First-principles data

At the r²SCAN level, TiMoGe (space group Pmm2) shows an average volume per atom of 15.6 Å³ per atom.

At the CHGNet 0.3.0 (machine-learned potential) level, CdCl₃Na (space group Pm3̄m) shows an average volume per atom of 28.9 Å³ per atom.

At the GGA-PBEsol level, Rb2LiScF6 (space group Fm-3m) shows an average volume per atom of 14.3 Å³ per atom.

According to r²SCAN, CdSnO3 (space group P21/m) (-1.5% uniaxial strain along [010]) has an average volume per atom of 14.9 Å³ per atom.